DFT results

Formula	Symmetry	System	Method	Remark	Result
MgSiPAs	-	slab model of the (010) surface, about 8 Å thick ({110} on the underlying tetragonal axes), with Sb for the outermost As	HSE12	-	EA 4.02 eV
copper bismuth sulfide (Cu$_3$BiS$_4$)	I-42m	-	vdW-DF3-opt1	-	electronic density of states near the Fermi level (within about 0.4 eV) 0.593 states/eV per atom
Zr$_4$AlC$_2$Sb	P-6m2	neutral Zr antisite on the Sb site (ZrSb), 32-atom cell	HISS	-	electronic density of states near the Fermi level (within about 0.4 eV) 0.396 states/eV per atom
Ge$_6$Si$_3$C	Cm	Bi substitutional on Ge (BiGe) (site 3 of 6), 1 in 18	MVS	-	electronic density of states near the Fermi level (within about 0.4 eV) 0.164 states/eV per atom
Ti-Ir-Pt compound Ti$_3$Ir$_2$Pt	P4/mmm	(101)-oriented surface, 11.1 Å film	r2SCAN	-	calculated electronic band gap 0.00 eV
Ba-Mg-Au compound BaMg$_2$Au	-	slab model of the (001) surface, about 13 Å thick (on the ordered crystal's own axes), with In for the outermost Mg	SG4	-	workfunction 3.51 eV
Cd2Zn2SeTe3	P-4m2	Cl substituting for Te (next to 2 Cd and 2 Zn), 1 in 12	rev-vdW-DF2	doubtful: it includes the strain energy of another functional's geometry	energy of substitution 0.08 eV
Fe-Co-Ni compound Fe$_4$CoNi$_{11}$	P4/mmm	-	PBEsol	-	formation energy per atom -0.08 eV/atom
Nb$_2$CN	P-6m2	-	r2SCAN	-	electronic density of states near the Fermi level (within about 0.4 eV) 0.381 states/eV per atom
LaIrRhSnP (100) surface	P4/nmm	6.2 Å film	HSE12	doubtful: it includes the strain energy of another functional's geometry	specific surface energy 1.20 J/m²
Co-In compound Co$_2$In$_3$	P-3m1	(10-10)-oriented surface, 11.3 Å film	r2SCAN	-	avg. NN distance r$_{NN}$ 2.573 Å; geometric slab thickness excluding atomic radii 10.24 Å; shortest interatomic distance 2.492 Å
Nb$_2$GeO$_6$	Cc	-	HSE06	-	lattice parameter along the a axis 16.84 Å; unit cell dimension b 4.864 Å; c-axis lattice parameter 5.576 Å; conventional-cell β 89.64 degrees
In$_3$Al$_2$N$_2$P$_3$ (11-20) surface	R3m	3.8 Å film	HSE06	-	calculated electronic band gap 2.80 eV
Sc2IrNi2Pt	C2/m	-	LDA	-	electronic density of states near the Fermi level (within about 0.4 eV) 0.841 states/eV per atom
cesium rhodium selenide (CsRhSe$_2$)	R3m	-	MACE-MPA-0 (machine-learned potential)	-	isotropic shear modulus μ (Hill approximation) 24.19 GPa; E$_{VRH}$ 62.81 GPa; stiffness matrix element C11 89.06 GPa; stiffness matrix element C12 36.08 GPa; stiffness matrix element C13 30.65 GPa; stiffness matrix element C33 94.01 GPa
Mg-Al-Sn compound Mg$_4$AlSn	P4/mmm	(101)-oriented surface, 15.4 Å film	PBEsol	-	workfunction 3.67 eV